formula	symmetry	system	functional	remark	result
gas-phase dissociation MnCp(CO)2(PH3)⁻ (in loosely held pieces) → Mn(CO)2(PH3)⁻ + Cp	-	-	ωB97M-V//ωB97X-D3(BJ)	not checked against measurements; the double hybrid and the other functionals disagree; spin-contaminated	ΔE_diss(0 K) 3.72 eV
C2SiTi3	No. 194	vacancy-assisted gold migration, on Si's site, paired with a vacancy of Si	RPBE on r2SCAN geometries	the same calculation in r2SCAN missed its lab check	Ea for diffusion at constant cv 0.58 eV
Si	No. 227	interstitial Pt atom at a coherent twin interface on the (111) plane, charge 0, relative to its lowest site in the bulk	r2SCAN (VASP)	not checked against measurements	site energy at 0.0 Å from the fault center with 6 Si neighbors -0.205 eV; site energy at 1.4 Å from the fault center with 6 Si neighbors -0.220 eV; site energy at 4.5 Å from the fault center with 6 Si neighbors -0.003 eV; site energy at 7.9 Å from the fault center with 6 Si neighbors 0.008 eV; site energy at 8.9 Å from the fault center with 7 Si neighbors 0.273 eV
bare, distorted (100) surface of cubic TaN	-	surface Ta atom (bonded to 5 N, and to O of the adsorbate; 0.5 Å below the adsorbate-free surface's top heavy atom; one of 4 alike) beside intact adsorbed Ti(OiPr)4, coverage 0.65 per nm²	RPBE ΔSCF on r2SCAN+rVV10 geometries	its lab check passed, but had no case like this; the thin slab distorts; the surface is metastable, as it has a lower form; the slab is probably too thin, so it may be 0.4 eV off	XPS chemical shift of Ta 4f7/2 from the substrate component -0.09 eV
pristine Mo(110) slab	-	band of the symmetric Mo-C stretch of CH2 bonded to three Mo (mixed with the rock of CH2 bonded to three Mo; 2 modes per cell) at the reacting site after the step Me* → CH2* + H* (earlier: Me is adsorbed alone), 1.1 nm² cell	rev-vdW-DF2	the product may have lower forms	average length of the bonds undergoing the stretching vibration 2.218 Å
wurtzite AlN	P63mc	Si on Al's site next to interstitial N, charge +1, spin 1/2, about Cs symmetry, nucleus: Si with 4 N at 1.70 to 1.76 Å, part of the defect, 1.7 Å from the atom with the most spin	hybrid DFT (HSE06)	the isotropic part lacks core polarization	smallest-magnitude principal value of the ²⁹Si hyperfine tensor 19.0 MHz; middle principal silicon-29 HFC value by magnitude 19.2 MHz; ²⁹Si A-tensor eigenvalue of greatest magnitude 21.6 MHz
amorphous HfO2 (6.7 F nm⁻²)	-	ligand transfer F* + GaCl3 → Cl* + GaFCl2, which hands Cl to a top Hf atom (originally bonded to 5 F and 1 O), 1.19 nm² cell	HSE06-D3(BJ)//r2SCAN+rVV10	r2SCAN+rVV10 missed its lab check on barriers; a higher saddle may lie on the way; a lower path may exist; a more strongly bound state lies off this path; one patch of a glass that a learned potential made; the barrier may be largely the molecule's release from another site; the surface is metastable, as it has a lower form	effective barrier including desorption, defined as the largest rise from any state to a later state 2.27 eV
In-Zn-O in the amorphous phase (In:Zn at. ratio 1:1)	-	In atom (bonded to 5 O; 3.98 Å from the defect) at an O vacancy (charge 0; the missing O was bonded to 1 In and 3 Zn; nearest metals In at 1.9 Å, Zn at 2.0 Å, Zn at 2.3 Å, Zn at 2.4 Å and In at 2.9 Å)	DFT (r2SCAN)	not checked against measurements; a learned potential made the glass; it may ionize in a larger cell; with the core hole its sign may differ	In 1s binding energy shift without final-state effects, relative to the In average in the defect-free film 0.03 eV; initial-state indium 1s core-electron binding energy minus that of the same atom without the defect -0.11 eV
interstitial hydrogen near the interface of a HfO2/SiO2 stack on Si0.75Ge0.25(001) strained to the Si lattice	-	1.4 Å into the amorphous SiO2 from interface 4, the lower (001) face of Si0.75Ge0.25 against SiO2, bonded to 1 Si at charge +1, bonded to 1 Si at charge -1, Fermi level at the VBM of Si0.75Ge0.25, against H2 molecules	HISS	one site in one model; its rebonding leaves an atom further out short of a bond; not checked against measurements	defect formation energy in charge state +1 0.88 eV; defect formation energy in charge state 0 1.13 eV; defect formation energy in charge state -1 2.10 eV
gaseous Zn(C2H5)(hfac)	-	hfac: hexafluoroacetylacetonate	ωB97X-D3(BJ)	-	electric dipole moment 0.28 D
the reaction Cu(cyclo[CH2CH2CHCHCH2CHCHCH])(hfac)* → Cu(hfac)* + cyclo[CH2CH2CHCHCH2CHCHCH]* on Al/Cu-terminated θ-CuAl2(101)	-	hfac: hexafluoroacetylacetonate	harmonic transition-state theory on optB88-vdW//rev-vdW-DF2	the same calculation in rev-vdW-DF2 missed its lab check on barriers; a bond is so stretched that an adsorbate may be little more than its pieces	log10(k1/s⁻¹), forward step, T = 200 °C 9.5; log10(k1/s⁻¹), forward step, T = 300 °C 10.0; log10(k1/s⁻¹), forward step, T = 400 °C 10.4
bare Ni(111)	-	reaction AlMe3 → AlMe2* + Me* (dissociative adsorption), 0.83 nm² cell	r2SCAN+rVV10	-	zero-point vibrational energy (ZPVE) correction to the barrier height, measured from the adsorbed state -0.01 eV; ΔZPE of the transition state relative to the separated reactants 0.02 eV; change in the pre-reaction adsorption energy on including ZPE 0.03 eV; ΔZPE of reaction (separated reactants → product) -0.01 eV
Al3Ni2	No. 164	V_Al–B complex, the lowest of the inequivalent Al sites, B next to 6 Ni and 6 Al, including the vacancy's formation, B taken from α-rhombohedral B, removed Al referred to the pure element	PBEsol on rescaled r2SCAN geometries	not checked against measurements	energy of solution ΔE_sol (ZPE not included) 1.96 eV
hydroxylated (101) face of α-cristobalite SiO2 with 4.9 OH nm⁻² present as single silanols	-	band of the umbrella of CH3 bonded to O (3 modes per cell) at the reacting site after the step Hf-O-H* + Ti(OMe)4 → Hf-O-Ti(OMe)3* + MeOH (earlier: HfCl4 binds at O-H and loses Cl as HCl, then H2O replaces the grafted group's Cl with OH, releasing HCl (three times)), 1.6 nm² cell	rev-vdW-DF2	such values missed their lab check in r2SCAN+rVV10; the product may have lower forms	harmonic freq. (intensity-weighted avg.) 1422 cm⁻¹
cyclo[CH(SiCl3)CHCHCHCH]* ⟶ (Cp)* + SiCl3* on Mo5Si3(110) with Si termination	-	-	rev-vdW-DF2	-	Si-C bond length in the transition state (breaking bond) 2.46 Å; absolute value of the transition-state imaginary frequency, frozen slab 195 cm⁻¹; net atomic Bader charges summed over the adsorbate in the transition state -1.73 e; E_ZPE(TS) − E_ZPE(IS) -0.09 eV
a bilayer of WSiGeN4 (N-Si-N-W-N-Ge-N from the bottom) on MoSi2N4 in AbBcBbA CbBaBbC stacking	-	sites lettered from the bottom, anions in capitals, strained to a common lattice	optB86b-vdW	not checked against measurements	energy relative to AbBcBbA BaAcAaB stacking 42.83 meV per unit cell; interlayer distance between facing atomic planes 3.118 Å; ΔV (top vacuum − bottom vacuum) -545.7 mV; in-plane rigid-layer mode frequency 8.3 cm⁻¹; rigid-layer LBM frequency 27.6 cm⁻¹
AlEt3 adsorbed on fluorinated β-Ga2O3(010), with 2.9 terminal F and 8.7 bridging F per nm²	-	coverage 0.73 per nm², reacted: split into AlC2H5 (on F) and 2 × C2H5 (on Ga), 2 Al-C bonds opened	HSE06-D3//r2SCAN+rVV10	not checked against measurements; counts from the monomer, though the vapour can be largely dimers; the surface is metastable, as it has a lower form; other products may be lower	ΔE_ads, reactive, from the gas phase (exothermic < 0) -4.14 eV
the reaction SiHCl3* → SiCl3* + H* on Si-terminated tetragonal WSi2(112) precovered with 9.6 CO per nm²	-	1.24 nm² cell	optB88-vdW//rev-vdW-DF2	the same calculation in rev-vdW-DF2 missed its lab check on clean surfaces' barriers; the surface itself rearranges; the layer rearranges into a lower form than its reference; the layer has a lower arrangement that the search missed; the barrier may be far too high, as the path may not begin at the reactant's lowest pose; the saddle has no imaginary mode on a rigid slab; a structure isn't fully relaxed; counts from the reactant's rearranged layer; the top may be too high, as its layer is in a higher form than the reactant's; the search may have missed a lower arrangement of the layer; may include a further rebuilding of the surface; the layer is metastable; the saddle is mainly another motion than the bond's breaking	activation energy from the adsorbed reactant 1.69 eV
hcp-Ru STGB (10-12)[1-210] with Hf solute	-	substituting for Ru 2.9 Å from the boundary plane, one solute atom per 0.69 nm²	DFT (r2SCAN)	this method missed its lab check	ΔE_seg (bulk Ru substitutional reference, negative = exothermic segregation) -0.16 eV
Si3Ti5	No. 193	V_Si–Br complex, Br next to 9 Ti and 2 Si	r2SCAN+rVV10 on rescaled r2SCAN geometries	not checked against measurements	vacancy trapping energy of interstitial bromine neglecting zero-point energy (positive when trapping is favorable) 2.06 eV; zero-point-corrected vacancy binding energy E_bind of interstitial Br (ZPE from r2SCAN, positive when binding is favorable) 2.07 eV
beta-N4Si3	-	O_N-H_i pair, on the N site with 3 Si neighbours at a mean 1.74 Å, net spin 1 μB at charge -1 and 0 μB at charge -2, in a metastable form at charge -1	hybrid DFT (HSE06)	one charge is never the lowest (negative U); it has rearranged away from the named sites; the pair isn't bound at some charges; one vibration describes it poorly; such barriers missed their lab check, and real ones can be far lower	electron capture barrier Eb (classical, CCD, initial charge state q = -1) 0.02 eV; Marcus-theory energy barrier to electron capture, initial charge -1 0.00 eV; classical barrier to hole trapping by the defect in charge state -2, from configuration-coordinate curves 2.49 eV; Eb (Marcus), hole capture, q = -2 0.53 eV
amorphous HfF4	-	reaction Hf* + 4 F* + 2 H(Me2amd)(g) → Hf vacancy + HfF2(Me2amd)2(g) + 2 HF(g) (Me2amd = N,N'-dimethylacetamidinate) at a top Hf atom (originally bonded to 6 F), 1.39 nm² cell	rev-vdW-DF2//r2SCAN+rVV10	r2SCAN+rVV10 missed its lab check on which materials etch; one site of one small amorphous model	overall reaction energy per atom removed 2.94 eV
one Rh ad-atom on Rh(111), θ_N = 1/4	-	-	DFT (PBEsol)	not checked against measurements; the search for paths was incomplete; the added element's arrangement is assumed	ΔE_hop, easy direction 0.805 eV
CdSe	No. 186	wurtzite structure, in shear on (0001) along [1-100], other stresses relaxed	RPBE	-	true shear stress at a shear strain of 1.4% 0.18 GPa; true shear stress at a shear strain of 3.5% 0.44 GPa; true shear stress at a shear strain of 7% 0.87 GPa; true shear stress at a shear strain of 10.5% 1.27 GPa; true shear stress at a shear strain of 14% 1.64 GPa; true shear stress at a shear strain of 17.5% 1.96 GPa